DFT results

We ran the study of adsorption in HSE06 (starting from r²SCAN's structures) on the (100) face of NiAg2F4 [P21/c, monoclinic] and found that its H2O adsorption energy (HSE06) is -0.55 eV.